Computed values

We ran r2SCAN+SOC on the (010) surface of orthorhombic Mg₃Ga₂Al (Ibam, No. 72) (14.2 Å slab) (remark: doubtful) and found that its work function φ is 3.50 eV.